DFT results

When Sc$_2$Ni$_3$Si (P6$_3$/mmc, #194) is calculated with DFT (r2SCAN), the energy of formation is -0.73 eV/atom.
When Ag2Au4In3 (C2/m) is calculated with DFT (r2SCAN), the energy of formation is -0.15 eV/atom.
When Yb$_7$Al$_5$Ge$_8$ (C2/m, #12) is calculated with DFT (r2SCAN), the energy of formation is -0.67 eV/atom.
When SrRuZn$_2$Ga (P4/mmm, #123) is calculated with DFT (r2SCAN), the energy of formation is -0.30 eV/atom.